We ran HISS on TiWTaC3 (space group P3m1, trigonal) and found that its min. optical phonon freq. at Γ (imag. as negative) is 95.94 cm⁻¹.